{"compound": "monoclinic Li2Ba2NpS5", "space_group": "C2/m, no. 12", "method": "r²SCAN", "largest on-site spin moment (sphere-integrated) [μB]": 2.93}
{"compound": "tetragonal TiVAu", "space_group": "P4/nmm, no. 129", "method": "r²SCAN", "largest on-site spin moment (sphere-integrated) [μB]": 1.69}
{"compound": "orthorhombic VPd5", "space_group": "Amm2, no. 38", "method": "r²SCAN", "largest on-site spin moment (sphere-integrated) [μB]": 1.47}
{"compound": "tetragonal Hf3Ag4", "space_group": "I4/mmm, no. 139", "method": "r²SCAN", "largest on-site spin moment (sphere-integrated) [μB]": 0.20}
{"compound": "Y3MnIn3Ge2", "space_group": "P-62m", "method": "r²SCAN", "largest on-site spin moment (sphere-integrated) [μB]": 3.61}
{"compound": "Y2BiIrO8", "space_group": "Cmmm", "method": "r²SCAN", "largest on-site spin moment (sphere-integrated) [μB]": 0.81}
{"compound": "K2RuO4", "space_group": "Pnma", "method": "r²SCAN", "largest on-site spin moment (sphere-integrated) [μB]": 0.79, "stabilization energy of the best altermagnetic state over the best competing magnetic state [meV per magnetic atom]": -2.7}
{"compound": "monoclinic Ca2CrN3", "space_group": "C2/c, no. 15", "method": "r²SCAN", "largest on-site spin moment (sphere-integrated) [μB]": 0.58, "stabilization energy of the best altermagnetic state over the best competing magnetic state [meV per magnetic atom]": -28}
{"compound": "tetragonal NbCoRu2", "space_group": "P4/mmm, no. 123", "method": "r²SCAN", "largest on-site spin moment (sphere-integrated) [μB]": 1.44}
{"compound": "GdAgS2", "space_group": "P41212", "method": "r²SCAN", "largest on-site spin moment (sphere-integrated) [μB]": 6.96, "average spin splitting within 1 eV below the valence band maximum [eV]": 0.008, "mean spin splitting ⟨ΔEs⟩ of the empty bands (lowest 1 eV) [eV]": 0.005, "stabilization energy of the best altermagnetic state over the best competing magnetic state [meV per magnetic atom]": 0.0}
{"compound": "triclinic cupric molybdate (CuMoO4)", "space_group": "P-1, no. 2", "method": "r2SCAN+U", "largest on-site spin moment (sphere-integrated) [μB]": 0.72}
{"compound": "monoclinic LaRuO4F", "space_group": "C2/m, no. 12", "method": "r²SCAN", "largest on-site spin moment (sphere-integrated) [μB]": 0.76}
{"compound": "monoclinic Ca2GdRuO6", "space_group": "Pc, no. 7", "method": "r²SCAN", "largest on-site spin moment (sphere-integrated) [μB]": 6.85, "average spin splitting within 1 eV below the valence band maximum [eV]": 0.027, "mean spin splitting ⟨ΔEs⟩ of the empty bands (lowest 1 eV) [eV]": 0.017}
{"compound": "Rb3Cu2Br7", "space_group": "Ccce", "method": "r2SCAN+U+rVV10", "largest on-site spin moment (sphere-integrated) [μB]": 0.38, "stabilization energy of the best altermagnetic state over the best competing magnetic state [meV per magnetic atom]": -14}
{"compound": "monoclinic LaCoIn", "space_group": "C2/m, no. 12", "method": "r²SCAN", "largest on-site spin moment (sphere-integrated) [μB]": 0.82}
{"compound": "tetragonal ZrFe4B4", "space_group": "P42/nmc, no. 137", "method": "r²SCAN", "largest on-site spin moment (sphere-integrated) [μB]": 0.91, "average spin splitting within 1 eV below the valence band maximum [eV]": 0.035, "mean spin splitting ⟨ΔEs⟩ of the empty bands (lowest 1 eV) [eV]": 0.058, "largest transport spin polarization [%]": 15, "stabilization energy of the best altermagnetic state over the best competing magnetic state [meV per magnetic atom]": 0.0}
{"compound": "orthorhombic CaCrNb2N4", "space_group": "Cmcm, no. 63", "method": "r²SCAN", "largest on-site spin moment (sphere-integrated) [μB]": 1.19}
{"compound": "C15 uranium dialuminide", "method": "r²SCAN", "largest on-site spin moment (sphere-integrated) [μB]": 2.43}
{"compound": "tetragonal ZrTi2Ga2", "space_group": "P4/mbm, no. 127", "method": "r²SCAN", "largest on-site spin moment (sphere-integrated) [μB]": 0.75}
{"compound": "orthorhombic Ca3RuN3", "space_group": "Cmcm, no. 63", "method": "r²SCAN", "largest on-site spin moment (sphere-integrated) [μB]": 0.39}
{"compound": "hexagonal Zr2Zn3Al", "space_group": "P63/mmc, no. 194", "method": "r²SCAN", "largest on-site spin moment (sphere-integrated) [μB]": 0.55, "stabilization energy of the best altermagnetic state over the best competing magnetic state [meV per magnetic atom]": -63}
{"compound": "V2Ni3Si", "space_group": "R-3m", "method": "r²SCAN", "largest on-site spin moment (sphere-integrated) [μB]": 1.59}
{"compound": "Ag2Cr3NbS8", "space_group": "P2221", "method": "r²SCAN", "largest on-site spin moment (sphere-integrated) [μB]": 2.79, "stabilization energy of the best altermagnetic state over the best competing magnetic state [meV per magnetic atom]": -17}
{"compound": "PuVCl5", "space_group": "P21/m", "method": "r2SCAN+U+rVV10", "largest on-site spin moment (sphere-integrated) [μB]": 4.68}
{"compound": "BaRhV2O8", "space_group": "P-3", "method": "r²SCAN", "largest on-site spin moment (sphere-integrated) [μB]": 0.51}
{"compound": "LaCoSb2", "space_group": "I4/mmm", "method": "r²SCAN", "largest on-site spin moment (sphere-integrated) [μB]": 1.46}
{"compound": "monoclinic Fe2CoAl8", "space_group": "C2/m, no. 12", "method": "r²SCAN", "largest on-site spin moment (sphere-integrated) [μB]": 1.30}
{"compound": "orthorhombic MgVB14", "space_group": "Imma, no. 74", "method": "r²SCAN", "largest on-site spin moment (sphere-integrated) [μB]": 1.37, "stabilization energy of the best altermagnetic state over the best competing magnetic state [meV per magnetic atom]": -23}
{"compound": "hexagonal CrNiGe", "space_group": "P-62m, no. 189", "method": "r²SCAN", "largest on-site spin moment (sphere-integrated) [μB]": 3.21}
{"compound": "Y13Mg2", "space_group": "P-1", "method": "r²SCAN", "largest on-site spin moment (sphere-integrated) [μB]": 0.37}
{"compound": "monoclinic Ba5Si", "space_group": "C2/m, no. 12", "method": "r²SCAN", "largest on-site spin moment (sphere-integrated) [μB]": 0.13}
{"compound": "orthorhombic MnPt2", "space_group": "Cmcm, no. 63", "method": "r²SCAN", "largest on-site spin moment (sphere-integrated) [μB]": 4.03}